Computed values

At the DFT-PBEsol level, K2PtCl6-type rubidium hexachlorotitanate(IV) (remark: without LO-TO splitting) shows a top zone-centre optical mode of 329 cm^-1.
According to vdW-DF3-opt1, NaCdP (P63/mmc, no. 194) (remark: doubtful: the gap is so narrow that the bands may be inverted) has an electron band mass of 0.03 m₀.
At the DFT-r2SCAN level, LaIr3Pt2 (P6/mmm, no. 191) shows a bulk modulus of 226 GPa.
At the DFT-HSE06 level, MoCo6Ga (P4/mmm, no. 123) shows a density of states within about 0.4 eV of the Fermi energy of 0.349 states/eV per atom and a highest Γ-point phonon frequency of the simulation cell of 309.0 cm^-1.